{"formula": "GeHf2O6", "sg": "I41/a, #88", "xc": "GLLB-SC", "calculated offset of the lowest direct bandgap above the fundamental bandgap with the GLLB-SC functional [eV]": 0.00}
{"formula": "CuBr grown at 220 °C with anion share 1, incorporating 35% CuI and 10^17.5 lithium atoms per cm³", "xc": "VASP (PBEsol with hybrid band edges)", "log10 of the free hole concentration p in cm⁻³": 17.85, "acceptor ionization energy EA [eV]": 0.207, "log10 of the compensating charge density in cm⁻³": 17.97, "supersaturation Δμ [eV]": -0.412}
{"formula": "AsB4P3", "sg": "I-42m, #121", "xc": "hybrid DFT (HSE06)", "calculated band-gap energy [eV]": 1.90}
{"formula": "Ni2RhCu3Be4", "sg": "P4/mmm", "xc": "DFT (r2SCAN)", "magnetization M [μB per atom]": 0.00}
{"formula": "diamond (C), doped with 10^19.7 cm⁻³ B, grown at 1700 °C with 10^−1 bar of hydrogen, annealed at 700 °C", "xc": "HSE (25% exact exchange, 33% in cubic BN) defect energies in mass action", "remark": "hydrogen from H2 or its compound with the anion, whichever gives it the lower chemical potential; in holes, at the solubility limit", "log10 of the doping limit in cm⁻³": 18.43}
{"formula": "O2TeY2", "sg": "P-3m1, #164", "xc": "DFT (r2SCAN)", "calculated band-gap energy [eV]": 1.07}
{"formula": "monoclinic Cu2SiS3", "sg": "Cc", "xc": "DFT (r2SCAN)", "crystal density [g/cm^3]": 3.99, "ΔE vs. competing phases [meV/atom]": 6, "cohesive energy per atom [eV per atom]": 4.10, "experiment": "density = 3.63 g/cm³ (low-temperature)"}
{"formula": "1.1 µm layer of doped (1 × 10¹⁵/cm³) Ga2AsP", "xc": "PBE phonon scattering with HSE06-matched bands in an energy-diffusion equation", "electron drift velocity under breakdown conditions [10⁷ cm/s]": 0.603}